Crystal, Symmetry, Case, Theory, Cell volume per atom [Å^3/atom]
Pt3Ni2, P-1, spins ferromagnetic, PBEsol, 13